Calculated properties

| Formula | Space group | Case | Theory | Remark | Result |
|---|---|---|---|---|---|
| TaNb₅C₃ | R3, No. 146 | - | r²SCAN+SOC | - | average DOS within approximately ±0.4 eV of the Fermi level 0.365 states/eV per atom |
| SrCoO₂Br | Cmcm, No. 63 | Te_Br, 1 out of 6 | hybrid DFT (HSE06) | - | average DOS within approximately ±0.4 eV of the Fermi level 0.012 states/eV per atom; net spin magnetisation per cell 11 μ_B; largest atomic spin magnetic moment 1.834 μ_B |
| HfPdCuIn | F4̄3m, No. 216 | Ni_Pd, 1 out of 8 | DFT (PBEsol) | - | average DOS within approximately ±0.4 eV of the Fermi level 0.397 states/eV per atom |
| Hf4InN3 | P63/mmc | O substituting for N (site 2 of 2), 1 in 18 | hybrid DFT (HSE06) | - | average DOS within approximately ±0.4 eV of the Fermi level 0.228 states/eV per atom |
| TiMo3S6Se2 | Pm | neutral Mo vacancy (site 3 of 3), 24-atom cell | HSEsol | doubtful: the cell, or its vacuum, may be too small for this result | average DOS within approximately ±0.4 eV of the Fermi level 0.296 states/eV per atom |
| LaRhZn₁₁ | P1̄, No. 2 | - | r²SCAN+D3(BJ) | - | average DOS within approximately ±0.4 eV of the Fermi level 0.340 states/eV per atom |
| Pt2Sn3 | P63/mmc | V substituting for Sn (6-fold site), 5.56% V | HISS | - | average DOS within approximately ±0.4 eV of the Fermi level 0.256 states/eV per atom; spin polarization near the Fermi level 2.45 %; net spin magnetisation per cell 2.859 μ_B; largest atomic spin magnetic moment 2.745 μ_B |
| Hf₆InSb | Pm3̄, No. 200 | Sn_Sb, 1 out of 4 | DFT (r2SCAN) | - | average DOS within approximately ±0.4 eV of the Fermi level 1.010 states/eV per atom |
| TiSi₂ | P3₂12, No. 153 | - | HISS+SOC | - | average DOS within approximately ±0.4 eV of the Fermi level 0.289 states/eV per atom |
| CoNi2InSb | P-6m2 | neutral Sb vacancy, 30-atom cell | PBEsol+SOC | - | average DOS within approximately ±0.4 eV of the Fermi level 0.925 states/eV per atom; net spin magnetisation per cell 5.067 μ_B; largest atomic spin magnetic moment 1.670 μ_B; maximum absolute m_orb over all atomic sites 0.099 μ_B |
| BaY₂S₃ | P3̄m1, No. 164 | - | DFT (PBEsol) | - | average DOS within approximately ±0.4 eV of the Fermi level 0.381 states/eV per atom |
| TaFePt₁₄ | P4/mmm, No. 123 | neutral Oᵢ, simulation box of 32 atoms | vdW-DF2 | - | average DOS within approximately ±0.4 eV of the Fermi level 1.017 states/eV per atom; spin polarization near the Fermi level -6.45 %; net spin magnetisation per cell 8.602 μ_B; largest atomic spin magnetic moment 3.045 μ_B |
| La₆CO₅ | C2/m, No. 12 | neutral V_La (site 2 of 2), simulation box of 36 atoms | DFT (PBEsol) | - | average DOS within approximately ±0.4 eV of the Fermi level 0.338 states/eV per atom |
| FePd2O6 | - | sheet | DFT (r2SCAN) | - | average DOS within approximately ±0.4 eV of the Fermi level 0.319 states/eV per atom; spin polarization near the Fermi level 91.07 %; largest atomic spin magnetic moment 3.445 μ_B |
| WNi₁₂Zn₃ | P4/mmm, No. 123 | - | WC | - | average DOS within approximately ±0.4 eV of the Fermi level 0.993 states/eV per atom; spin polarization near the Fermi level -25.95 %; largest atomic spin magnetic moment 0.414 μ_B |
| Al₃BN₂P₂ | P3m1, No. 156 | neutral Oᵢ, simulation box of 32 atoms | DFT (PBEsol) | - | average DOS within approximately ±0.4 eV of the Fermi level 0.078 states/eV per atom |
| Ni₆In₂BiSb | P6̄m2, No. 187 | - | r²SCAN+SOC | - | average DOS within approximately ±0.4 eV of the Fermi level 0.583 states/eV per atom |
| PdCuF₆ | R3̄, No. 148 | Cd_Cu, 1 out of 4 | vdW-DF-C09 | - | average DOS within approximately ±0.4 eV of the Fermi level 0.321 states/eV per atom; spin polarization near the Fermi level -65.78 %; net spin magnetisation per cell 2.987 μ_B; largest atomic spin magnetic moment 0.637 μ_B |
| La₃Co₂Sn₇ | P2/m, No. 10 | - | vdW-DF-cx | - | average DOS within approximately ±0.4 eV of the Fermi level 0.637 states/eV per atom |
| Au₅Ag₂Al | Pbam, No. 55 | - | DFT (r2SCAN) | - | average DOS within approximately ±0.4 eV of the Fermi level 0.244 states/eV per atom |
| W₂MoAl₈ | C2/m, No. 12 | Cd_Al (next to 7 Al and 5 W), 1 out of 24 | DFT (PBEsol) | - | average DOS within approximately ±0.4 eV of the Fermi level 0.264 states/eV per atom |
| TbTl3 | Pm-3m | Y substituting for Tb, 25% Y | DFT (LDA) | not the ground state | average DOS within approximately ±0.4 eV of the Fermi level 1.942 states/eV per atom; spin polarization near the Fermi level -75.74 %; net spin magnetisation per cell 17.38 μ_B; largest atomic spin magnetic moment 5.760 μ_B |
| TiAl3 | I4/mmm | Au substituting for Al (site 5 of 5), 4.17% Au | DFT (PBEsol) | - | average DOS within approximately ±0.4 eV of the Fermi level 0.436 states/eV per atom |
| Fe₂CoSn₃ | Cmmm, No. 65 | - | DFT (r2SCAN) | - | average DOS within approximately ±0.4 eV of the Fermi level 0.617 states/eV per atom; spin polarization near the Fermi level -32.13 %; largest atomic spin magnetic moment 2.694 μ_B |